Computed values

[r2SCAN on r2SCAN+rVV10 geometries] As-substituted 2H-WS2 (P63/mmc, 2.08% of S replaced, N_As = 7.7×10²⁰ cm⁻³), bulk layered structure, periodically repeated neutral impurities, r2SCAN+rVV10 lattice of the pure host, spin-orbit coupling not included (remark: not checked against measurements): hole Fermi energy measured down from the top of the valence band = 0.403 eV, depth of the Fermi level below the CBM = 1.495 eV
[LAK on r2SCAN+rVV10 geometries] As-substituted 2H-WSe2 (P63/mmc, 1% of Se replaced, N_As = 3.2×10²⁰ cm⁻³), bulk layered structure, periodically repeated neutral impurities, r2SCAN+rVV10 lattice of the pure host, spin-orbit coupling not included (remark: not checked against measurements; the sampled k-points may miss some valleys): hole Fermi energy measured down from the top of the valence band = 0.185 eV, depth of the Fermi level below the CBM = 1.354 eV
[TASK on r2SCAN geometries] SiGe (F-43m) with In on 3.7% of the Si sites (8.7×10²⁰ cm⁻³), ordered alloy, periodic array of neutral dopants, at the undoped r2SCAN lattice, no spin-orbit coupling (remark: not checked against measurements; the Fermi level is uncertain): hole Fermi energy measured down from the top of the valence band = 0.353 eV, depth of the Fermi level below the CBM = 1.257 eV
[TASK on r2SCAN geometries] SiGe (F-43m) at a substitutional In doping level of 8.7×10²⁰ cm⁻³ (Ge-site dopant fraction x = 3.7%), ordered alloy, periodically repeated neutral dopants, lattice constants fixed at the undoped r2SCAN values, no SOC (remark: not checked against measurements): Fermi level penetration into the valence band (rigid bands of the pure host, same hole density) = 0.364 eV, D(EF) for rigid bands of the pure host at matched hole density = 3.9e+21 per eV per cm³